{"compound": "Mo(110) in contact with Y₂Si₂O₇(110)", "method": "r²SCAN+rVV10", "spacing [Å]": 1.99}